Computed values

Q: What does HSE06 ΔSCF on r2SCAN+rVV10 geometries give for a C atom (in C6H18ClGaSbSi2; bonded to 3 H and Si; one of 6 alike) of the adsorbed product of the step O-GaCl2* + Sb(SiMe3)3 → O-GaCl(Sb(SiMe3)2)* + SiMe3Cl (earlier: GaCl3 monomer binds at O-H and loses Cl as HCl) on α-cristobalite SiO2(101) with 4.9 Q³ silanols/nm² (coverage 0.61 per nm²) (remark: its lab check passed, but had no case like this; the product may have lower forms; less sure, as electrons probably drifted into a level that the hole pulls down)?
A: The E_B(C 1s) (adsorbate-free surface E_vac = 0, calibrated to one experimental line) is 289.62 eV.

Q: What does PBEsol ΔSCF on r2SCAN+rVV10 geometries give for a C atom (bonded to 3 H and N; one of 8 alike) of intact adsorbed Sn(NMe2)4 on fluorinated (-111) surface of monoclinic HfO2 with 18.3 F atoms per nm² (coverage 0.76 per nm²) (remark: its lab check passed, but had no case like this; the surface is metastable, as it has a lower form; a bond of the surface opens)?
A: The E_B(C 1s) (adsorbate-free surface E_vac = 0, calibrated to one experimental line) is 292.45 eV.

Task: estimate the r2SCAN ΔSCF on r2SCAN+rVV10 geometries result for a C atom (bonded to 3 H and In; one of 2 alike) of intact adsorbed InMe3 on bare amorphous Al2O3 substrate (coverage 0.90 per nm²) (remark: its lab check passed, but had no case like this; one small patch, and a learned potential made the glass; partly dissociated, with a bond stretched by over 18%; at best metastable, as a reacted form is lower).
Answer: E_B(C 1s) (adsorbate-free surface E_vac = 0, calibrated to one experimental line) 289.57 eV